[r2SCAN meta-GGA] W4Mo3CrC8 in Amm2, neutral Mo vacancy (site 2 of 3), 32-atom cell, from the pure elements: defect formation energy = 6.07 eV
[r2SCAN meta-GGA] Ge2C in I41/amd, neutral O interstitial, 30-atom cell, C-rich: defect formation energy = -1.64 eV
[r2SCAN meta-GGA] trigonal RuRh2Ga3 in P-3m1, No. 164, neutral Ga vacancy (next to 7 Rh and 1 Ru), 36-atom cell, μ_i = μ_i(pure element): defect formation energy = 2.18 eV
[r2SCAN+rVV10] orthorhombic PtPd14Cu in Amm2, No. 38, neutral Pt on the Pd site (site 1 of 7), 48-atom cell, μ_i = μ_i(pure element): defect formation energy = -0.16 eV
[r2SCAN-L] trigonal Cu2GeSe3 (copper germanium selenide) in P31m, No. 157, neutral Se vacancy (next to 2 Cu and 2 Ge), 36-atom cell, μ_i = μ_i(pure element) (remark: doubtful: it includes the strain energy of another functional's geometry): defect formation energy = 0.27 eV
[r2SCAN meta-GGA] monoclinic ordered Cs0.2Rb0.8F in C2/m, No. 12, neutral Cs on the Rb site (site 2 of 2), 30-atom cell, μ_i = μ_i(pure element): defect formation energy = 0.07 eV
[r2SCAN meta-GGA] rhombohedral BiFeAl2O6 in R3, No. 146, neutral O vacancy (4-fold site), 40-atom cell, μ_i = μ_i(pure element) (remark: not the ground state): defect formation energy = 3.70 eV
[r2SCAN+rVV10+SOC] MgIrZn2O6 in R3, neutral Ir vacancy, 40-atom cell, from the pure elements: defect formation energy = 8.90 eV
[PET-OMat-S (machine-learned potential)] tetragonal Ru2InSn in P4/mmm, No. 123, neutral In vacancy, 32-atom cell, μ_i = μ_i(pure element): defect formation energy = 2.72 eV
[optB88-vdW] monoclinic MgPbSn4Se6 in P2/m, No. 10, neutral Se vacancy (site 4 of 4), 24-atom cell, μ_i = μ_i(pure element): defect formation energy = 2.38 eV
[DFT-LDA] LaNbO4 in P21, neutral O vacancy (site 1 of 4), 24-atom cell, from the pure elements (remark: doubtful: it includes the strain energy of another functional's geometry): defect formation energy = 6.08 eV
[MACE-MPA-0 (machine-learned potential)] triclinic ordered InAs0.75Sb0.25 in P1, No. 1, neutral As on the Sb site, 32-atom cell, μ_i = μ_i(pure element): defect formation energy = -0.28 eV
[DFT (PBEsol)] CoC6N6H3 in P-31m, neutral Li interstitial, 32-atom cell, from the pure elements: defect formation energy = -0.44 eV
[PET-OMat-S (machine-learned potential)] trigonal ordered InP0.5As0.5 in P3m1, No. 156, neutral P vacancy (site 3 of 4), 48-atom cell, μ_i = μ_i(pure element): defect formation energy = 2.15 eV
[r2SCAN meta-GGA] 4H-carborundum, neutral interstitial Ag atom, 72-atom cell, μ_i = μ_i(pure element): defect formation energy = 11.29 eV
[r2SCAN+SOC] tetragonal W2Rh3Zn in P4/mmm, No. 123, neutral W on the Zn site, 24-atom cell, μ_i = μ_i(pure element) (remark: doubtful: it includes the strain energy of another functional's geometry): defect formation energy = 1.31 eV